Simulation summary

Ti2NiAl3 in R-3m | PET-OMat-S (machine-learned potential) | ΔH_f -0.50 eV atom⁻¹
Ca₃Cd₂P₄ in #12 | r2SCAN | crystal density 3.874 g/cm³ | average nearest-neighbor distance ⟨d_NN⟩ 2.628 Å | cell parameter a 15.36 Å | lattice constant b 4.234 Å | unit-cell parameter c 6.713 Å | cell angle beta (conventional cell) 112.9 °